hexafluorobutadiene adsorbed on α-cristobalite SiO2(101) with 4.9 F per nm², 0.61 intact molecules per nm² by r²SCAN+rVV10 => shortest non-bonded adsorbate C to surface F distance 2.85 Å, largest adsorption-induced change in C-F bond length 0.012 Å